Computed values

compound & case & functional & remark & average reaction energy from zero to this coverage [eV] & mean differential reaction energy over the coverage step from 6.5 per nm² to this coverage [eV] \\
\hline
initially bare Ru(10-10), after adsorbing 8.7 H per nm² & reaction 1/2 H2(g) → H(surface), 0.92 nm² cell & r2SCAN+rVV10 & this method missed its lab check; its electronic state is in doubt; r2SCAN+rVV10's magnetism here may be an artefact & -0.65 & -0.67 \\